Calculated properties

WAlGe (space group I4mm); HSE06; volume per atom 14.9 Å³/atom
LiFeSn2O6 (space group R3), spins parallel; PBEsol; volume per atom 11.1 Å³/atom
Na₂CN₂ (space group C2/m); SCAN0; computed smallest valence-to-conduction band gap at the same k-point 5.339 eV
In₂Ga₃N₄Sb (space group R3m); PET-OMat-S (machine-learned potential) (remark: without LO-TO splitting); maximum zone-center phonon frequency (no LO-TO splitting) 646 cm⁻¹
BaAgCuBi₂ (space group P4/nmm); HSE06; minimum optical phonon frequency ω_min at the Γ point (imaginary modes negative) 25.38 cm⁻¹
SrPtGa (space group P213); PBEsol; volume per atom 24.7 Å³/atom
L12 Fe3Pt (space group Pm-3m), +1.5% uniaxial strain along [110]; v2-sregTM (remark: doubtful: the cells may differ in a second way, such as a distortion that only some of them made, so their differences needn't come from the stated change); density of states within about 0.2 eV of the Fermi energy 0.834 states/eV per atom
Zr₃TiS₈ (space group Cmmm); HSE06; mass density 3.608 g cm⁻³; average nearest-neighbor distance 2.454 Å; unit cell dimension a 8.514 Å; unit-cell edge length b 8.559 Å; c-axis lattice parameter 7.301 Å; avg. NN distance at the S site (3 neighbors) 2.517 Å
Pd5In (space group C2/m); PBEsol (remark: without LO-TO splitting); maximum zone-center phonon frequency (no LO-TO splitting) 220 cm⁻¹
AgCu₂VSe₄ (space group P4̄2m); MACE-MPA-0 (machine-learned potential); minimum optical phonon frequency ω_min at the Γ point (imaginary modes negative) 41.99 cm⁻¹
Mo₃Au₅ (space group Cmmm), pressure: 6 GPa; r²SCAN+rVV10; volume per atom 16.1 Å³/atom
Ba6NiAu (space group P-31c); HSE06; elastic stiffness c33 27.93 GPa; elastic stiffness c44 7.38 GPa; ν_VRH 0.244; longitudinal wave speed c_L in a polycrystal 2.313 km s⁻¹; polycrystalline transverse sound velocity 1.347 km s⁻¹; elastic Debye temperature θ_D 119.1 K